Ti-for-Ni substitution at the CSL interface of NiAl(110) and 3C-SiC(111) (Si-terminated) (A = 1.16 nm² per solute, coincidence lattice of 10:14 surface meshes, azimuthal rotation 10.9°, SiC strained by 1.4% and -0.6%) was studied in PBEsol (remark: the same calculation in r2SCAN missed its lab check; an idealized interface, with no sites tried inside the SiC), where its Rice-Wang change in work of separation per solute atom, solute on the NiAl fracture surface (negative if embrittling) equals 1.51 eV.
Within r2SCAN, molybdenum segregated at the W(001)∥TiN(001) coincidence interface (A = 0.80 nm² per solute, coincidence lattice of 8:9 surface meshes, azimuthal rotation 45°, TiN strained by -0.2% and -0.2%) (remark: this method missed its lab check; an idealized interface, with no sites tried inside the TiN) is found to have a Δ(2γ_int) per solute atom in the Rice-Wang model, solute on the W fracture surface (negative = embrittling) of -0.38 eV and a ΔW_sep per unit area, solute staying with the W slab on separation of -0.08 J/m2.
Within r2SCAN, bcc Mo Σ3 (112)[11̄0] symmetric tilt grain boundary containing Br solute (1 solute atom per 0.73 nm²) (remark: only its sign was checked against measurements) is found to have an effect of solute on work of separation, per solute atom, Rice-Wang (positive = cohesion-enhancing, negative = embrittling), ground-state solute site on either fracture surface of -6.13 eV and an areal change in separation energy caused by the solute, for the most favorable site on either fracture surface of -1.35 J/m2.
Within r2SCAN, Ru at the coincidence interface of Ir(111) with β-Si3N4(0001) (one solute atom per 1.60 nm², matched at 25:3 surface cells, rotated by 30°, Si3N4 strained by 3.2% and 3.2%) (remark: this method missed its lab check; an idealized interface, with no sites tried inside the Si3N4; the fracture surfaces are metastable; includes a transfer of charge that parted faces wouldn't have) is found to have a Rice-Wang change in work of separation per solute atom, solute on the Si₃N₄ fracture surface (negative if embrittling) of 1.80 eV and a ΔW_sep (solute on the Si₃N₄ fracture surface) of 0.18 J/m2.
Within PBEsol, Sn at the Σ5 (001) twist grain boundary in fcc Rh (one solute atom per 0.72 nm²) (remark: only its sign in r2SCAN was checked against measurements) is found to have an effect of solute on work of separation, per solute atom, Rice-Wang (positive = cohesion-enhancing, negative = embrittling), ground-state solute site on either fracture surface of -0.99 eV.
Al_Mo substitutional defect at the coincidence-site interface of tetragonal-phase MoSi₂(110) and N-terminated WC-structured TaN(0001) (A = 0.71 nm² per solute, coincidence lattice of 4:9 surface meshes, azimuthal rotation 0.1°, TaN strained by 2.8% and 2.5%) was studied in r2SCAN (remark: this method missed its lab check; an idealized interface, with no sites tried inside the TaN; a lower, rearranged form isn't counted; may not be fully relaxed; the host has moments that may be an artifact; the fracture surfaces are metastable), where its Rice-Wang change in work of separation per solute atom, solute on the MoSi₂ fracture surface (negative if embrittling) equals -0.20 eV and its ΔW_sep (solute on the MoSi₂ fracture surface) equals -0.05 J/m2.
Within r2SCAN, Mo at the Σ9 (221)[1-10] symmetric tilt grain boundary in fcc Ir (one solute atom per 0.89 nm²) (remark: only its sign was checked against measurements) is found to have an effect of solute on work of separation, per solute atom, Rice-Wang (positive = cohesion-enhancing, negative = embrittling), ground-state solute site on either fracture surface of -0.21 eV and an areal change in separation energy caused by the solute, for the most favorable site on either fracture surface of -0.04 J/m2.
the Ta atom at a Σ9 [11̄0] asymmetric tilt boundary with (111)/(1̄1̄5) boundary planes in fcc Cu (1 solute atom per 1.00 nm²) was studied in PBEsol (remark: only its sign in r2SCAN was checked against measurements), where its effect of solute on work of separation, per solute atom, Rice-Wang (positive = cohesion-enhancing, negative = embrittling), ground-state solute site on either fracture surface equals 0.27 eV.
O interstitial at the coincidence-site interface between NiSi₂(111) (Si-terminated) and TiN(111) (N-terminated) (A = 0.88 nm² per solute, coincidence lattice of 7:12 surface meshes, azimuthal rotation 10.9°, TiN strained by -2.8% and -2.8%) was studied in PBEsol (remark: the same calculation in r2SCAN missed its lab check; an idealized interface, with no sites tried inside the TiN; the fracture surfaces are metastable; the conductor would break within itself first), where its Rice-Wang change in work of separation per solute atom, solute on the NiSi₂ fracture surface (negative if embrittling) equals -0.98 eV.
Within r2SCAN, fluorine atom occupying an interstitial hole at the (101̄2) twin grain boundary in WC-type TaN (1 solute atom per 0.69 nm²) (remark: not checked against measurements) is found to have an effect of solute on work of separation, per solute atom, Rice-Wang (positive = cohesion-enhancing, negative = embrittling), ground-state solute site on either fracture surface of -3.22 eV, an areal change in separation energy caused by the solute, for the most favorable site on either fracture surface of -0.75 J/m2 and a FS segregation energy of the solute from an interstitial site in bulk TaN, minimum-energy site on either fracture surface (negative = bound) of -6.61 eV.
Mg substituting for Si at the (211) twin boundary in C11b WSi2 (one solute atom per 0.85 nm²) was studied in RPBE (remark: not checked against measurements), where its Rice-Wang strengthening energy per solute atom (positive = strengthening, negative = embrittling), solute left at its as-cleaved site equals 0.68 eV.
Within PBEsol, Ag at the coincidence interface of Ru(0001) with Ti(0001) (one solute atom per 1.01 nm², matched at 16:13 surface cells, rotated by 13.9°, Ti strained by 2.2% and 2.2%) (remark: the same calculation in r2SCAN missed its lab check; an idealized interface, with no sites tried inside the Ti; a lower structure may exist; the conductor would break within itself first) is found to have a Δ(2γ_int) per solute atom in the Rice-Wang model, solute on the Ti fracture surface (negative = embrittling) of -1.31 eV.